Task: estimate the r2SCAN+D3(BJ) result for B$_{5}$PAs$_{3}$Sb (space group R3m) (biaxially strained by +1% in the (0001) plane).
Answer: calculated smallest direct gap 1.562 eV

Q: What does r2SCAN+rVV10 give for Ta2ReS4Se2 (space group P3m1)?
A: The net moment is 0.02 μB/atom.